Simulation summary

## near-interface As dangling bond back-bonded to one Al, one Ga and one In in Al₂O₃/As-terminated In₀.₅Ga₀.₅As(001), 0.8 Å from interface 2 on the In₀.₅Ga₀.₅As side, bottom As-terminated In₀.₅Ga₀.₅As(001) surface in contact with Al₂O₃
HSE results
remark: one site in one model; one charge is only metastable; the defect moves or rebonds away from this site; the carrier is trapped on other atoms nearby; this method failed its lab check on Si and SiC
thermodynamic charge transition level ε(+1/0) referenced to the In₀.₅Ga₀.₅As valence band maximum: 0.60 eV